formula	symmetry	theory	free-carrier plasma frequency [eV]	rms Fermi velocity ⟨v_F²⟩^(1/2) [×10⁵ m/s]	bulk resistivity × electron mean free path [×10⁻¹⁶ Ω m²]	lowest Drude plasma frequency [eV]	maximum plasma frequency [eV]	resistivity–mean free path product along the best axis [×10⁻¹⁶ Ω m²]
Ru3TaSc2	P4/mmm, tetragonal	r2SCAN meta-GGA	5.03	7.76	15.5	4.38	5.32	13.6
CoPd12Sn3	P4/mmm	r2SCAN meta-GGA	2.94	3.47	23.3	2.27	3.23	19.5